DFT results

## amorphous Al2O3, reaction Al-O + H2S → Al-SH + H-O of one molecule with one Al-O bond, at one 1.75 Å bond picked as typical, with the attacked Al bonded to 4 O, and the leaving O to 3 Al at angles of 123° and 132° to the bond, with the molecule beside it, before it reacts
r2SCAN+rVV10 results
remark: a learned potential made the glass; other bonds change too
leaving-group distance d(Al–O_lg) at the attacked Al: 1.75 angstrom
Al···S separation of the attacked centre and the guest molecule's S: 3.00 angstrom
separation between the incoming molecule's S and the transferred H: 1.35 angstrom
internuclear distance r from the migrating H to the leaving-group O: 2.96 angstrom